DFT results

An O atom (bonded to 1 In, 1 Ga and 1 Zn; 3.38 Å from the defect) at an O vacancy (charge 0; the missing O was bonded to 2 In and 2 Zn; nearest metals In at 1.5 Å, Zn at 2.3 Å, In at 2.3 Å, Zn at 3.3 Å and Ga at 3.4 Å) in reduced-density amorphous InGaZnO4 (ρ = 5.24 g cm⁻³) was studied in LAK on r2SCAN geometries (remark: such values missed their lab check; a learned potential made the glass), where its ¹⁷O quadrupolar coupling constant C_Q equals 5.55 MHz.